DFT results

| crystal | system | theory | remark | result |
|---|---|---|---|---|
| F-transfer step from adsorbed CH3F to the Rh(211) surface, CH3F* → CH3* + F* | - | harmonic transition-state theory on r²SCAN+rVV10//rev-vdW-DF2 | the same calculation in rev-vdW-DF2 missed its lab check on barriers; the slab's lower magnetic state isn't used | log10(k_f/s⁻¹) at 200 °C 2.3; log10(k_f/s⁻¹) at 300 °C 3.8; log10(k_f/s⁻¹) at 400 °C 5.0; log10 of the reverse reaction rate per site in s⁻¹ at unit coverages and 300 °C -7.5; log10 of the reactive uptake coefficient per gas-surface collision at T = 300 °C -6.5 |
| the reaction RuO(cymene)* → RuO* + cymene* on Ru(0001) | cymene: p-cymene | harmonic transition-state theory on RPBE//rev-vdW-DF2 | only an estimate, as no saddle converged | log10(k_f/s⁻¹) at 200 °C -5.1; log10(k_f/s⁻¹) at 300 °C -1.9; log10(k_f/s⁻¹) at 400 °C 0.4; log10 of the reverse reaction rate per site in s⁻¹ at unit coverages and 300 °C 0.4 |
| O-transfer step from adsorbed HCHO to the Mo(111) surface, HCHO* → CH2* + O* | - | harmonic transition-state theory on optB88-vdW//rev-vdW-DF2 | the same calculation in rev-vdW-DF2 missed its lab check on barriers | log10(k_f/s⁻¹) at 200 °C 7.8; log10(k_f/s⁻¹) at 300 °C 8.7; log10(k_f/s⁻¹) at 400 °C 9.4; log10 of the reverse reaction rate per site in s⁻¹ at unit coverages and 300 °C -0.6; log10 of the reactive uptake coefficient per gas-surface collision at T = 300 °C 0.0 |
| the reaction CO* → C* + O* on Ir(211) precovered with 3.7 O per nm² | 1.09 nm² cell | harmonic transition-state theory on optB88-vdW//rev-vdW-DF2 | the same calculation in rev-vdW-DF2 missed its lab check on clean surfaces' barriers | log10(k_f/s⁻¹) at 200 °C -16.9; log10(k_f/s⁻¹) at 300 °C -11.9; log10(k_f/s⁻¹) at 400 °C -8.4; log10 of the reverse reaction rate per site in s⁻¹ at unit coverages and 300 °C 7.1; log10 of the reactive sticking coefficient at 300 °C, neglecting site blocking by the layer -10.7 |
| OH(a) → H(a) + O(a) dissociation step on the Al-terminated (001) facet of θ-CuAl2 | - | harmonic transition-state theory on RPBE//rev-vdW-DF2 | - | log10(k_f/s⁻¹) at 200 °C 6.2; log10(k_f/s⁻¹) at 300 °C 7.3; log10(k_f/s⁻¹) at 400 °C 8.2; log10 of the reverse reaction rate per site in s⁻¹ at unit coverages and 300 °C 0.6 |
| surface reaction SiBrCH3(ads) → SiCH3(ads) + Br(ads) on C49-TiSi2(021) with Si termination (lattice parameters a < c < b) | - | harmonic transition-state theory on rev-vdW-DF2 | this method missed its lab check on barriers; the saddle is mainly another motion than the bond's breaking | log10(k_f/s⁻¹) at 200 °C 9.1; log10(k_f/s⁻¹) at 300 °C 9.6; log10(k_f/s⁻¹) at 400 °C 10.0; log10 of the reverse reaction rate per site in s⁻¹ at unit coverages and 300 °C 3.3 |
| reaction Ti(N(CH3)2)3(Cp)* + H* → Ti(N(CH3)2)2(Cp)* + HN(CH3)2* on Al-terminated γ-TiAl(110) | - | harmonic transition-state theory on rev-vdW-DF2 | this method missed its lab check on barriers; only an estimate, as no saddle converged | lg(k_f/s⁻¹) at 200 °C, site-normalised, unit coverages -1.0; lg(k_f/s⁻¹) at 300 °C, site-normalised, unit coverages 1.3; lg(k_f/s⁻¹) at 400 °C, site-normalised, unit coverages 2.9; log10 of the reverse reaction rate per site in s⁻¹ at unit coverages and 300 °C -7.0 |